Crystal; System; Theory; Remark; Thermochemical threshold energy at 0 K [eV]
gas-phase ion-pair formation e⁻ + InCl2(Me-amd) → InCl2⁻ + Me-amd⁺ (rearranged) + e⁻; Me-amd: N,N'-dimethylacetamidinato; B2GP-PLYP-D3(BJ)//ωB97X-D3(BJ); not checked against measurements; 8.42
the gas-phase dissociative ionization e⁻ + SiF3(OMe) → SiF2(OMe) + F⁺ + 2 e⁻; -; B2GP-PLYP-D3(BJ)//ωB97X-D3(BJ); not checked against measurements; 24.34
Cl-loss channel forming Ga(OH)2⁻ in DEA to gaseous GaCl(OH)2; -; PBE0-D3(BJ)//ωB97X-D3(BJ); not checked against measurements; 2.27
F⁺ fragment ion production via e⁻ + CF3OCF3 → CF3OCF2 + F⁺ + 2e⁻ in the gas phase; parent molecule: bis(trifluoromethyl) ether; PBE0-D3(BJ)//ωB97X-D3(BJ); -; 22.65
the gas-phase ion-pair formation e⁻ + SiCl2(py) → SiCl2⁻ + pyridine⁺ + e⁻; py: pyridine; r2SCAN-D4//ωB97X-D3(BJ); not checked against measurements; 8.55
the gas-phase dissociative electron attachment e⁻ + IrBr(CO) → Ir(CO) + Br⁻; -; r2SCAN-D4//ωB97X-D3(BJ); not checked against measurements; -0.33
the gas-phase dissociative electron attachment e⁻ + Sr(allyl) → Sr + allyl⁻; -; PBE0-D3(BJ)//ωB97X-D3(BJ); not checked against measurements; 1.23
gas-phase negative ion formation via e⁻ + MoCl4Br → MoCl3Br + Cl⁻; -; r2SCAN-D4//ωB97X-D3(BJ); not checked against measurements; -1.49
the gas-phase ion-pair formation e⁻ + CHCl2Br → CCl2Br⁺ + H⁻ + e⁻; -; ωB97M-V//ωB97X-D3(BJ); not checked against measurements; 11.10
the gas-phase dissociative electron attachment e⁻ + MoO2(OH) → MoO2 + OH⁻; -; B2GP-PLYP-D3(BJ)//ωB97X-D3(BJ); not checked against measurements; 3.17
the gas-phase dissociative ionization e⁻ + Ir(MeCp) → Ir + MeCp⁺ + 2 e⁻; -; CCSD(T)//ωB97X-D3(BJ); "not checked against measurements; includes a large, rough spin-orbit shift; a ground state's spin is unsure"; 11.09
gas-phase dissociative ionization e⁻ + Ta(O)Me2 → Ta(O)Me + CH3⁺ + 2 e⁻; -; CCSD(T)//ωB97X-D3(BJ); not checked against measurements; 13.09
gas-phase ion-pair formation e⁻ + GaHEt → GaEt⁺ + H⁻ + e⁻; -; B2GP-PLYP-D3(BJ)//ωB97X-D3(BJ); not checked against measurements; 8.42
gas-phase dissociative ionization e⁻ + SnCl4(OMe2) → SnCl3(OMe2) + Cl⁺ + 2 e⁻; -; PBE0-D3(BJ)//ωB97X-D3(BJ); not checked against measurements; 16.33
the gas-phase dissociative ionization e⁻ + BH → B⁺ + H + 2 e⁻; -; B2GP-PLYP-D3(BJ)//ωB97X-D3(BJ); not checked against measurements; 11.86
gas-phase dissociative ionization e⁻ + ZrCpCl2 → ZrCpCl + Cl⁺ + 2 e⁻; -; r2SCAN-D4//ωB97X-D3(BJ); not checked against measurements; 18.14
dissociative ionization of gaseous Se(NH2) by electron impact yielding Se⁺ + NH2 + 2 e⁻; -; B2GP-PLYP-D3(BJ)//ωB97X-D3(BJ); not checked against measurements; 12.31
electron-impact cracking of IrBr2 gas to IrBr⁺ + Br + 2e⁻; -; ωB97M-V//ωB97X-D3(BJ); not checked against measurements; 12.17
F-loss channel forming PBr2⁻ in DEA to gaseous PFBr2; -; B2GP-PLYP-D3(BJ)//ωB97X-D3(BJ); not checked against measurements; 3.04
the gas-phase dissociative ionization e⁻ + ZrCl3(OiPr) → ZrCl3 + OiPr⁺ (rearranged) + 2 e⁻; -; r2SCAN-D4//ωB97X-D3(BJ); not checked against measurements; 10.63
gas-phase dissociative ionization e⁻ + GeEt2Cl2 → GeEtCl2⁺ + C2H5 + 2 e⁻; -; r2SCAN-D4//ωB97X-D3(BJ); not checked against measurements; 10.49
gas-phase negative ion formation via e⁻ + GeHFCl → GeHF + Cl⁻; -; PBE0-D3(BJ)//ωB97X-D3(BJ); not checked against measurements; -0.84
the gas-phase dissociative electron attachment e⁻ + MnCp(OH) → Mn(OH)⁻ + Cp; -; B2GP-PLYP-D3(BJ)//ωB97X-D3(BJ); not checked against measurements; 2.36
gas-phase negative ion formation via e⁻ + MoO2Br2 → MoO2Br + Br⁻; -; PBE0-D3(BJ)//ωB97X-D3(BJ); not checked against measurements; 0.35
gas-phase dissociative ionization e⁻ + Zn(MeCp) → Zn + MeCp⁺ + 2 e⁻; -; r2SCAN-D4//ωB97X-D3(BJ); "not checked against measurements; a ground state's spin is unsure"; 8.48
gas-phase dissociative ionization e⁻ + ZrCl3(dmp) → ZrCl3 + dmp⁺ (rearranged) + 2 e⁻; dmp: 3-dimethylaminopropyl; PBE0-D3(BJ)//ωB97X-D3(BJ); not checked against measurements; 8.68
gas-phase negative ion formation via e⁻ + SiF2Br → SiF2 + Br⁻; -; B2GP-PLYP-D3(BJ)//ωB97X-D3(BJ); not checked against measurements; -1.30
electron-impact cracking of CF2I2 gas to CF2I⁺ + I + 2e⁻; -; B2GP-PLYP-D3(BJ)//ωB97X-D3(BJ); this method's mean absolute error is over its lab check's limit; 10.04
gas-phase dissociative electron attachment e⁻ + SiMe3(Me-amd) → SiMe2(Me-amd)⁻ (rearranged) + CH3; Me-amd: N,N'-dimethylacetamidinato; r2SCAN-D4//ωB97X-D3(BJ); not checked against measurements; 2.59
gas-phase dissociative ionization e⁻ + MoO(NMe2) → Mo(NMe2) + O⁺ + 2 e⁻; -; CCSD(T)//ωB97X-D3(BJ); "not checked against measurements; a large triples correction"; 20.33
gas-phase dissociative electron attachment e⁻ + AlMe2(iPr) → AlMe2⁻ + iPr; -; B2GP-PLYP-D3(BJ)//ωB97X-D3(BJ); not checked against measurements; 2.19
gas-phase dissociative ionization e⁻ + AlMe(nPr) → AlMe⁺ + nPr + 2 e⁻; -; PBE0-D3(BJ)//ωB97X-D3(BJ); not checked against measurements; 9.38